Calculated properties

- gaseous IrO2Br2, name: dibromodioxoiridium: ωB97M-V//ωB97X-D3(BJ) Br 4p weight in the excess-electron MO of the relaxed anion 68 %, Ir 5d weight in the excess-electron MO of the relaxed anion 31 %, rms radius of the added electron's orbital at the anion equilibrium geometry 2.4 Å
- gaseous SiFBr3, name: tribromofluorosilane: ωB97M-V//ωB97X-D3(BJ) Br 4p weight in the excess-electron MO of the relaxed anion 46 %, Si 3s weight in the excess-electron MO of the relaxed anion 30 %, Si 3p weight in the excess-electron MO of the relaxed anion 17 %, fraction of the relaxed anion's excess-electron orbital outside the occupied free-atom shells 4 %, rms radius of the added electron's orbital at the anion equilibrium geometry 2.3 Å